Simulation summary

[r²SCAN shifted to the HSE06 gap] AgZnF4 (P2_1/c): refractive index n (λ → ∞) = 1.77, high-frequency dielectric constant = 3.14, n(589 nm) = 1.90, birefringence in the long-wavelength limit = 0.185, birefringence (λ = 589 nm) = 0.259, Abbe value = 4.9
[DFT-r2SCAN] Rb2KMnH6 (Fm-3m): magnetic moment = 0.20 μB/atom
[r²SCAN + SOC] HgInPSe (R3m): valence-band spin splitting = 5 meV, valence-band spin-splitting coefficient α = 0.14 eV Å, spin splitting of the conduction band = 2 meV, spin-splitting coefficient α for conduction electrons = 0.46 eV Å
[r²SCAN+rVV10] Cs3In2Bi3 (Cmcm): electronic density of states at the Fermi level N(EF) = 0.035 per eV per atom